compound, case, theory, remark, average Ti bond length [Å], shortest Ti–X bond (X = any bonded atom) [Å], effective coordination number of Ti, greatest distance of any Ti atom from its ideal site [Å], average Al bond length [Å], shortest Al–X bond (X = any bonded atom) [Å]
anatase TiO2 with 4 Al for Ti and 2 O vacancies in 8 formula units, "lowest arrangement found, stress-free, space group P1", r2SCAN+rVV10, not checked against measurements; the anatase cell is probably only metastable; the anatase cell is partly reconstructed, 1.885, 1.716, 4.7, 0.65, 1.831, 1.763